First-principles data

Within HISS, O interstitial defect near the interface between SiO2 and the underlying Si3N4 (host a-Si3N4, depth from interface 1: 2.4 Å, bonded neighbors: 2 Si at q = 0, 2 Si at q = -2) (remark: one site in one model; the same calculation in HSE06 missed its lab check) is found to have a thermodynamic charge-state transition energy (0/-2) measured from the valence band top of amorphous Si3N4 of 2.46 eV.